Computed values

SiO₂(101) surface in the α-cristobalite phase with a silanol number of 4.9 OH/nm² (single silanols), etch step (*O)3Si(SH) + H2O(g) → (*O)2Si(OH)(SH) + *OH (H2O breaking the Si-O back bond), supercell cross-section 1.63 nm²
functional: transition-state theory on HSE06-D3(BJ)//r2SCAN+rVV10 with a CCSD(T) cluster correction
remark: r2SCAN+rVV10 missed its lab check on barriers
log base 10 of the per-second reaction rate constant of the adsorbed species at 25 °C: -22.8
log base 10 of the per-second reaction rate constant of the adsorbed species at 250 °C: -7.8
log base 10 of the per-second reaction rate constant of the adsorbed species at 600 °C: 0.1